Mg2ZnO3 (C2/m) / DFT-PBEsol / volume: 9.5 Å³ per atom
α-cristobalite SiO<sub>2</sub>, neutral oxygen-site vacancy, 24-atom simulation cell / HSE06@PBE / theoretical widest band gap in the vicinity of the Fermi level: 7.018 eV / theoretical energy gap between occupied and unoccupied states: 7.018 eV; vs measured: undoped SiO2 (phase not stated): band gap 9.0 eV (300 K)
Ge3Si (P3m1), neutral Si-on-Ge antisite (site 3 of 9), 36-atom cell / DFT (r2SCAN) / theoretical widest band gap in the vicinity of the Fermi level: 0.343 eV / theoretical energy gap between occupied and unoccupied states: 0.343 eV
corundum-type In2O3 (R-3c), (0001) surface, 9.7 Å film / DFT-PBEsol / E<sub>vac</sub> − E<sub>VBM</sub>: 6.54 eV; vs measured: In2O3 (Ia-3): ionisation energy 8.15 eV
FeCo<sub>2</sub>Pd<sub>2</sub> (No. 12) / DFT-PBEsol / a-axis lattice constant: 8.943 angstrom / unit cell dimension b: 2.664 angstrom / c-axis lattice parameter: 6.415 angstrom / theoretical density: 10.32 g/cm3 / average distance from each atom to its closest neighbor: 2.480 angstrom / lattice parameter β (conventional cell): 125.5 degrees
CuHFCl (R3m), under -1% of biaxial strain in the (0001) plane (on the ordered crystal's own axes) / PBEsol+D3 / theoretical widest band gap in the vicinity of the Fermi level: 1.111 eV / theoretical energy gap between occupied and unoccupied states: 1.111 eV
Sc<sub>3</sub>AlGa<sub>2</sub>N<sub>6</sub> (No. 12), neutral scandium-site vacancy (site 2 of 2), 36-atom simulation cell / DFT-PBE / mean radial displacement of the defect's first coordination shell (positive outward): 0.112 angstrom / maximum displacement of a host atom from its unrelaxed position: 0.135 angstrom
Ga<sub>3</sub>PAs<sub>2</sub> (No. 156), neutral arsenic self-interstitial, 36-atom simulation cell / DFT-PBE / theoretical energy gap between occupied and unoccupied states: 0.000 eV